Calculated properties

compound & symmetry & functional & result \\
\hline
monoclinic Fr$_3$Fe$_2$Cl$_8$ & C2/m, monoclinic & r2SCAN+U+rVV10 & magnetization 0.24 T; electron spin polarisation at ε$_F$ -100 % \\
monoclinic Ni$_2$PaO$_6$ & C2/m, monoclinic & r2SCAN+U & magnetization 0.11 T; electron spin polarisation at ε$_F$ 100 % \\
tetragonal Ti$_3$NbGa$_2$ & P4/mmm, tetragonal & r²SCAN & magnetization 0.090 T; electron spin polarisation at ε$_F$ 3 % \\
monoclinic Cs$_2$U$_2$NpSe$_6$ & C2/m, monoclinic & r2SCAN+rVV10 & magnetization 0.26 T \\
rhombohedral Rb$_4$NaCe$_3$S$_8$ & R-3m, rhombohedral & r2SCAN+rVV10 & magnetization 0.026 T; electron spin polarisation at ε$_F$ 100 % \\
rhombohedral LaCo$_2$Zn & R3m, rhombohedral & r²SCAN & magnetization 0.45 T; electron spin polarisation at ε$_F$ 33 % \\
monoclinic Tl$_3$CeY$_2$Se$_6$ & C2/m, monoclinic & r2SCAN+rVV10 & magnetization 0.033 T \\
tetragonal HfRh$_2$Au & P4/mmm, tetragonal & r²SCAN & magnetization 0.078 T; electron spin polarisation at ε$_F$ -32 % \\
orthorhombic La$_2$CuIn$_3$ & Pmm2, orthorhombic & r²SCAN & magnetization 0.026 T; electron spin polarisation at ε$_F$ -3 % \\
Zr4CuC2S & P-6m2 & r²SCAN & magnetization 0.067 T; electron spin polarisation at ε$_F$ 26 % \\
tetragonal Fe$_4$Co & I4/m, tetragonal & r²SCAN & magnetization 2.51 T; electron spin polarisation at ε$_F$ -47 % \\
tetragonal Ti$_2$MnSi$_2$ & P4/mbm, tetragonal & r²SCAN & magnetization 0.34 T; electron spin polarisation at ε$_F$ 13 % \\
monoclinic Co$_5$Rh$_2$ & C2/c, monoclinic & r²SCAN & magnetization 1.58 T; electron spin polarisation at ε$_F$ -69 % \\
triclinic IrTa(PO$_4$)$_3$ & P1, triclinic & r²SCAN & magnetization 0.051 T \\
La8Co4In & C2/m & r²SCAN & magnetization 0.018 T; electron spin polarisation at ε$_F$ -3 % \\
Cr2P & P-62m & r²SCAN & magnetization 0.28 T; electron spin polarisation at ε$_F$ 57 % \\